First-principles data

## ferroelectric orthorhombic HfO2, V_O–V_O complex, charge -1, spin 1/2, on the O site with 4 Hf at a mean 2.18 Å and the O site with 4 Hf at a mean 2.18 Å, about C1 symmetry, nucleus: Hf with 6 O at 2.04 to 2.23 Å, 3.84 Å from the atom with the most spin
HSE results
remark: hardly checked against measurements for such a metal; this charge is never the stable one; the electron may be partly the host's own; the orbital term is left out, and may be large; the isotropic part lacks core polarization
¹⁷⁷Hf HFC principal value Aii (lowest in magnitude): 59.0 MHz
¹⁷⁷Hf principal hyperfine coupling constant (middle by magnitude): 61.9 MHz
¹⁷⁷Hf HFC principal value Aii (greatest in magnitude): 77.0 MHz